With r2SCAN meta-GGA, we obtain for the F–Fe complex (F<sub>i</sub>–Fe<sub>Ga</sub>) in wurtzite gallium nitride (μ<sub>tot</sub>(q = +1) = 3 μB, μ<sub>tot</sub>(q = 0) = 4 μB, q = 0 in a metastable atomic configuration) (remark: the same atoms are lower as another defect; may be a broken-symmetry spin state; the pair isn't bound at some charges; such values missed their lab check) a 1D effective phonon energy ħΩ, charge +1, +1/0 CCD of 21 meV, a Franck–Condon energy E<sub>FC</sub> in final charge state 0, from the ground-state geometry of initial charge state +1 of 0.62 eV, a dimensionless Huang–Rhys coupling constant S for the defect relaxing in charge state 0 from its charge +1 geometry of 25, a 1D effective phonon energy ħΩ, charge 0, +1/0 CCD of 21 meV and a luminescence band width at 0 K for capture of an electron by the defect with charge +1 of 0.36 eV.